Simulation summary

[PBE] LaCu2InO4 (C2/m): Debye characteristic temperature from elastic data = 284.9 K
[PBE] LuN₂Y (P4/mmm): Debye characteristic temperature from elastic data = 531.8 K
[MACE-MPA-0 (machine-learned potential)] Cr₄Fe₃N₂Ru (I4/mmm): Debye characteristic temperature from elastic data = 586.1 K
[PET-MAD-S 1.6 (machine-learned potential)] Cl₆CsPdRb (F-43m): Debye characteristic temperature from elastic data = 155.6 K
[PBEsol] CuSn₄ (Ccce): Debye characteristic temperature from elastic data = 178.2 K
[PET-OMat-S (machine-learned potential)] Al₂As₃In₂P (Pmm2): Debye characteristic temperature from elastic data = 306.4 K
[PET-OMAD-S (machine-learned potential)] Ge₃Pd₂Pt₂Si (I4mm): Debye characteristic temperature from elastic data = 258.6 K
[PBE] ScNbO4 (C2/c): Debye characteristic temperature from elastic data = 464.9 K
[PBEsol] AlIn2GaAs2Sb2 (Pmm2) (remark: doubtful): Debye characteristic temperature from elastic data = 247.2 K
[PET-OMat-S (machine-learned potential)] Co₃GeSi₂Ti₃ (P-6): Debye characteristic temperature from elastic data = 525.5 K
[EAM (force field)] AgCo₃ (Pm-3m): Debye characteristic temperature from elastic data = 343.3 K
[r²SCAN] ordered CaSe₀.₂₅S₀.₇₅ (Pm-3m): Debye characteristic temperature from elastic data = 429.8 K
[r²SCAN] ordered Mg₀.₇₅Cd₀.₂₅O (Pm-3m): Debye characteristic temperature from elastic data = 671.7 K
[PBE] GeHfO₄ (Pc): Debye characteristic temperature from elastic data = 498.9 K
[PBEsol] ordered Sn₀.₅Si₀.₅C (P-4m2): Debye characteristic temperature from elastic data = 661.7 K
[PBEsol] GeO₂Zn (Pm): Debye characteristic temperature from elastic data = 258.9 K
[PBEsol] ordered Hf₀.₅Ti₀.₅N (P-6m2): Debye characteristic temperature from elastic data = 602.8 K
[MACE-MPA-0 (machine-learned potential)] ordered GeTe₀.₇₅S₀.₂₅ (R3m): Debye characteristic temperature from elastic data = 187.5 K
[MACE-MPA-0 (machine-learned potential)] B₃Hf₈NO₄ (R-3m): Debye characteristic temperature from elastic data = 367.8 K
[MACE-MPA-0 (machine-learned potential)] TiNi5BSi2 (Amm2): Debye characteristic temperature from elastic data = 445.5 K
[PBEsol] CdPb2Cl6 (P-31m): Debye characteristic temperature from elastic data = 166.3 K
[MACE-MPA-0 (machine-learned potential)] Al₂O₅Sn (Cmcm): Debye characteristic temperature from elastic data = 611.1 K
[PET-OMAD-S (machine-learned potential)] Cu₃SrZn₂ (P6/mmm): Debye characteristic temperature from elastic data = 289.4 K
[MACE-MPA-0+D3(BJ) (machine-learned potential)] Zn5HgS6 (Pm): Debye characteristic temperature from elastic data = 283.8 K